DFT results

With r2SCAN+U, we obtain for ZnNiGeO4(001) surface (space group P4_122, #91) a surface energy of 1.28 J/m2.